Simulation summary

We ran PBEsol+U+V (U and V by linear response) on LaVOS2 in Pnma (element: V) and found that its highest PBEsol+U+V on-site magnetic moment is 1.55 μB.
We ran HSE on CsGeBrCl2 in Cm and found that its theoretical direct band gap is 1.74 eV.